1. clean (110) surface of tungsten, reaction [C4H3N]H* + HfCl4 → [C4H3N]HfCl3* + HCl at a full inhibitor layer of pyrrole (bound by pyrrole → C4H4N* + ½ H2; 4.7 per nm²), 1.48 nm² cell: r2SCAN+rVV10 (remark: not checked against measurements) apparent barrier (transition state vs. separated reactants) 0.36 eV, activation barrier from the adsorbed state 1.00 eV, net reaction energy with reactants and products at infinite separation 0.52 eV
2. bare Ru(0001), reaction HfCp(OMe)3 → Hf(C5H5)(OMe)2* + OMe* (HfCp(OMe)3 = (cyclopentadienyl)trimethoxohafnium) at a full inhibitor layer of butanethiol (bound by BuSH → C4H9S* + ½ H2; 5.7 per nm²), less one molecule per cell,, 1.57 nm² cell: r2SCAN+rVV10 (remark: not checked against measurements; from a constrained structure, not a true saddle) apparent barrier (transition state vs. separated reactants) 2.72 eV, activation barrier from the adsorbed state 3.45 eV, E<sub>TS</sub>(inhibited) − E<sub>TS</sub>(uninhibited), each at its best site 5.16 eV